Simulation summary

Crystal & Space group & Functional & Mean atomic volume [Å^3/atom] \\
\hline
Rh$_{3}$B$_{7}$O$_{13}$Br & F$\bar{4}$3c, cubic & hybrid DFT (HSE06) & 9 \\